Computed values

compound, symmetry, system, functional, remark, result
a free-standing (111) film of 3 cation layers cut from polar orthorhombic (Pca21) Hf0.5Zr0.5O2, -, "polar axis c, Hf and Zr in alternate planes, in-plane lattice relaxed, with areas as cut, bare", HSE06 on r2SCAN+rVV10 geometries, not checked against measurements; the k-mesh can miss a band edge, bulk-based EA of the positively polarized surface 1.65 eV; electron affinity from the bulk CBM at the negative polar surface 2.94 eV
H/Ge(110) at a coverage of one H on every top-layer Ge atom, -, "etch step (*Ge)(*GeH)2GeH + HF(g) + H2O(g) → (*Ge)(*GeH)2GeF + H2(g) + H2O(g) (HF replacing H, with H2O as the proton's relay), periodic slab with a lateral area of 1.36 nm²", HSE06-D3(BJ)//r2SCAN+rVV10 with a ωB97M-V cluster correction, r2SCAN+rVV10 missed its lab check on barriers, intrinsic activation barrier (referenced to the adsorbed reactants) 1.83 eV; transition-state energy relative to the separated reactants 1.21 eV; activation energy of the reverse reaction starting from the adsorbed products 1.86 eV
AlB2-type VB2, P6/mmm, "single-crystalline, (10-11) top surface, I ∥ [-12-10], specularity parameter p = 0 at all surfaces", r2SCAN + a Boltzmann size-effect model, not checked against measurements; its bulk resistivity comes from a calculation that missed its lab check, resistivity at 295 K for a film thickness of 5 nm 17.0 μΩ·cm; resistivity at 295 K for a film thickness of 10 nm 13.0 μΩ·cm; resistivity at 295 K for a film thickness of 20 nm 10.9 μΩ·cm
Si-H cleavage by H2O(l) in Si(SiH3)F2-H (cluster model for Si), -, "associative mechanism, in pure water, 3 extra water molecules treated explicitly", ωB97M-V/SMD//B3LYP-D4, this method missed its lab check, ΔG‡ component at 25 °C from the electronic energy in vacuum 28.9 kJ/mol; implicit solvation term in ΔG‡ (25 °C) -3.5 kJ/mol; zero-point energy contribution to the Gibbs free energy of activation at 25 °C -4.1 kJ/mol; thermal enthalpy component of the free energy barrier at 25 °C -1.1 kJ/mol; activation entropy term −TΔS‡ at 25 °C 44.1 kJ/mol